With HSE06 ΔSCF on r²SCAN+rVV10 geometries, we obtain for a Si atom (in C3H9Si; bonded to 3 C, and to Si of the surface) of reacted SiMe3(NHSiMe3) (split into C3H9Si (on Si) and C3H10NSi (on Si)) on p(2×2) asymmetric-dimer reconstruction of clean Si(100) (θ = 0.85 nm⁻²) (remark: its lab check passed, but had no case like this; other products may be lower) a core-level Si 2p3/2 binding energy (from the vacuum level of the adsorbate-free surface, calibrated to one measured line) of 104.88 eV and a core-level Si 2p3/2 binding-energy shift (relative to the substrate's own line) of 0.59 eV.
With HSE06 ΔSCF on r²SCAN+rVV10 geometries, we obtain for a Si atom (in C6H15O3Si; bonded to 3 O, and to O of the surface) of reacted Si(OEt)4 (split into C6H15O3Si (on O) and C2H5O (on Si)) on dried amorphous SiO2 substrate with exposed, strained silicon sites and 1.4 × 10¹⁴ free OH groups per cm² (θ = 0.69 nm⁻²) (remark: its lab check passed, but had no case like this; one small patch, and a learned potential made the glass; the surface is metastable, as it has a lower form; other products may be lower) a core-level Si 2p3/2 binding energy (from the vacuum level of the adsorbate-free surface, calibrated to one measured line) of 108.29 eV and a core-level Si 2p3/2 binding-energy shift (relative to the substrate's own line) of -0.56 eV.